First-principles data

| crystal | symmetry | case | method | remark | result |
|---|---|---|---|---|---|
| B3 AlAs | - | arsenic-site tellurium neighboring aluminum-site silicon (Te_As–Si_Al), charge 0, C3v symmetry, local vibrational mode: the highest of 3, 2-fold degenerate, in a phonon gap | r2SCAN | its lab check passed, but had no case like this | harmonic wavenumber 320 cm-1; harmonic wavenumber (64-site cell, one k-point) 324 cm-1; harmonic wavenumber (³⁰Si in place of ²⁸Si at the defect's Si) 317 cm-1 |
| zinc-blende GaAs | F-43m | S on As's site next to Si on Ga's site, charge 0, C3v symmetry, local vibrational mode: the 3rd highest of 3 | HSE06 at r²SCAN's lattice | may lie within the host's longitudinal optical band | harmonic wavenumber (64-site cell, one k-point) 307 cm-1 |
| α-cristobalite SiO2(101) with 4.9 single silanols per nm² | - | gain peak (mostly the scissor of NH2 bonded to N) in the infrared difference spectrum (after less before, reacting groups only, field normal to the surface, 20 cm-1 line width) of the step O-MoCl4* + N2H4 → O-MoCl3(NHNH2)* + HCl (earlier: MoCl5 binds at O-H and loses Cl as HCl), 1.6 nm² cell | r²SCAN+rVV10 | such values missed their lab check in r2SCAN+rVV10; the product may have lower forms | harmonic wavenumber 1649 cm-1 |
| (0001)-oriented α-Al2O3 with a hydroxylated surface (15.3 bridging OH sites/nm²) | - | band of the symmetric C-H stretch of CH3 bonded to Si (3 modes per cell) at the reacting site before the step O-SiMe3* + Al2Me6 → O-Al2Me5* + SiMe4 (earlier: SiMe3(NMe2) binds at O-H and loses NMe2 as HNMe2), computational cell 1.4 nm² in area | rev-vdW-DF2 | such values missed their lab check in r2SCAN+rVV10 | harmonic wavenumber (intensity-weighted mean) 2922 cm-1 |
| clean Si(001)-(2×1) surface | - | band of the antisymmetric deformation of SiH3 bonded to C (mixed with the umbrella of SiH3 bonded to C; 2 modes per cell) at the reacting site after the step SiH4(g) → SiH3* + H* (at the two atoms of one dimer (bare Si and bare C)), computational cell 2.4 nm² in area | rev-vdW-DF2 | another conformer than in r2SCAN+rVV10; the product may have lower forms | harmonic wavenumber (intensity-weighted mean) 904 cm-1 |
| zinc blende BAs | - | hydrogen at an interstitial site neighboring a missing arsenic atom (H_i–v_As), charge +1, C3v symmetry, local vibrational mode: the highest of 3 found about its light atoms, mainly a stretch of B-H | HSE06 at r²SCAN's lattice | - | harmonic wavenumber (64-site cell, one k-point) 2480 cm-1 |
| uncovered AlN(10-10) | - | band of the C-H stretch of CH3 bonded to N (the 5th highest in wavenumber of 6 such; one mode per cell) at the reacting site after the step Hf(NMe2)4 → Hf(NMe2)3* + NMe2*, computational cell 0.9 nm² in area | PBEsol | the product may have lower forms | harmonic wavenumber 2833 cm-1 |
| bare Au(111) surface | - | gain peak (mostly the symmetric C-H stretch of CH3 bonded to N) in the infrared difference spectrum (after less before, reacting groups only, field normal to the surface, 20 cm-1 line width) of the step SiMe3(NMe2) → SiMe3* + NMe2*, computational cell 1.2 nm² in area | r²SCAN+rVV10 | such values missed their lab check in r2SCAN+rVV10; the real surface's full reconstruction is left out; the product may have lower forms | harmonic wavenumber 2930 cm-1 |